First-principles data

polar o-ZrO₂ co-doped on the cation sublattice with Ba (6.25%) and Nb (12.5%), σ = 0, Zr₂₆Nb₄Ba₂O₆₄ SQS (one configuration), monodomain, direction 1 = longest axis, direction 3 = +P defined from the fluorite structure by r2SCAN+rVV10 (remark: not checked against measurements) → elastic tensor component C11 301 GPa, elastic tensor component C22 323 GPa, elastic tensor component C33 317 GPa, elastic tensor component C23 111 GPa, elastic tensor component C13 90 GPa, elastic tensor component C12 116 GPa
polar orthorhombic (Pca21) Hf0.5Zr0.5O2 with Mg on 3.12% of the cation sites and Ta on 6.25% of the cation sites, stress-free, one quasi-random Zr15Hf14Ta2MgO64 cell, single domain, axis 1 the long one and 3 along the polarization as counted from fluorite by DFT (LDA) (remark: not checked against measurements) → elastic tensor component C11 406 GPa, elastic tensor component C22 400 GPa, elastic tensor component C33 383 GPa, elastic tensor component C23 133 GPa, elastic tensor component C13 126 GPa, elastic tensor component C12 164 GPa